Simulation summary

Within LAK on r2SCAN geometries, an O atom (bonded to 1 In, 1 Ga and 2 Zn; 2.85 Å from the defect) at interstitial H (charge -1; as a hydroxyl; nearest metals Zn at 2.4 Å, Zn at 2.5 Å, In at 2.6 Å, Zn at 3.0 Å and Ga at 3.4 Å) in amorphous InGaZnO4 (remark: such values missed their lab check; a learned potential made the glass; metals trap two of the electrons, and in HSE06 such forms are almost never as stable as charge +1) is found to have a ¹⁷O quadrupolar coupling constant C_Q of -2.31 MHz.